{"compound": "As5BGa4", "space_group": "R3m, no. 160", "system": "+0.5% uniaxial strain along [11-20]", "method": "PBE0", "calculated electronic band gap [eV]": 1.3}